Cd9Zn2HgS12 (Cm, monoclinic) / Stillinger-Weber (force field) / transverse speed of sound in a polycrystal: 2.758 km/s / elastic Debye temperature: 316.3 K
C15 HfZn2 (Fd-3m, cubic), Nb_Hf, on 1 of 8 sublattice sites / r²SCAN+SOC / density of states within about 0.4 eV of the Fermi level: 0.866 states/eV per atom
PbMg2Br6 (Cm, monoclinic) / PBE+D3(BJ) / volume: 29 Å³ per atom
ordered W0.5Mo0.5Si2(1 0 0) surface (C2/m, monoclinic), slab thickness = 4.0 Å / PBEsol / surface energy: 2.5 J/m²
Ge5Si3C2 (Cm), Sb substituting for Ge (site 1 of 5), 10% Sb / SCAN / density of states within about 0.4 eV of the Fermi level: 0.102 states/eV per atom
CsTl3Sn2Cl12 (P-4m2) / PET-OMat-S (machine-learned potential) / volume: 31 Å³ per atom
Zr4CAs4(1 0 0) surface (I4/mmm, tetragonal), slab thickness = 4.6 Å / PBEsol / mean distance to the nearest neighbour: 2.412 Å / distance between the film's outermost nuclei: 2.935 Å / shortest distance between two atoms: 1.986 Å
ordered Sn0.5Si0.25Ge0.25O2 (Pm, monoclinic) / HSE06 (remark: doubtful: it includes the strain energy of another functional's geometry) / energy of mixing from SnSiO4 and SnGeO4 in the Pmn21 structure: 3.455 meV/atom
Hf4Al2CN (P-3m1, trigonal) / PBEsol / volume: 16 Å³ per atom
Pb3Se2Te(0 0 1) surface (Immm, orthorhombic), slab thickness = 19.8 Å / HSE06@PBE / ionization energy: 4.7 eV
Cu6In3AlGa2O12 (P-31m, trigonal) / BLYP (remark: doubtful) / hole mass (harmonic mean over directions): 3.596 m_e
ordered Zr0.5Ti0.5O2(1 0 0) surface (I-4m2, tetragonal), slab thickness = 7.8 Å / PBEsol / surface energy: 0.7 J/m²
LiFe6Si3Ge (R3m, rhombohedral) / PBEsol / volume: 12 Å³ per atom
Ga2TeSe (R3m) / r²SCAN+D3(BJ) / formation energy: -0.5 eV per atom
Ga3Al5N3As5 (Cm, monoclinic), N_As^{0} (site 3 of 5), 32 atoms/cell / HSEsol (remark: doubtful: the step to a band edge, which was taken from another method's bands, may not hold here) / theoretical gap between filled and empty levels: 0.000 eV
CdSnP2 (R3m, rhombohedral), In_Sn, on 1 of 7 sublattice sites / LDA (remark: doubtful: it includes the strain energy of another functional's geometry) / substitution energy: -0.3 eV
Cd2HgSeTe2(11-20) surface (P3m1, trigonal), slab thickness = 4.5 Å / r2SCAN / ionization energy: 5.6 eV
V2CrTa3C6 (P-6, hexagonal) / r²SCAN+rVV10 / formation energy: 0.0 eV per atom
ordered Ga0.75Al0.25As(11-20) surface (P3m1, trigonal), slab thickness = 10.0 Å / PET-OMAD-S (machine-learned potential) / surface energy: 0.6 J/m²
CuPt-ordered In0.5Ga0.5Sb, Sn_In, doped with 14.3% tin / LDA / density of states within about 0.4 eV of the Fermi level: 0.124 states/eV per atom
TiN, C_i^{0}, in the nitrogen-rich limit, using a cell of 32 atoms / PBE / formation energy: 5.5 eV
HfSiC2 (R3m), (11-20) surface, 9.8 Å film / HSE06@PBE / electron affinity: 2.6 eV
W3Ge2Si4(1 0 0) surface (Fmm2, orthorhombic), slab thickness = 6.9 Å / optB86b-vdW / work function: 4.5 eV
BiVC2 (P3m1, trigonal), 2D slab, number of layers: 1 / LDA (remark: doubtful: it includes the strain energy of another functional's geometry) / formation energy: 0.9 eV per atom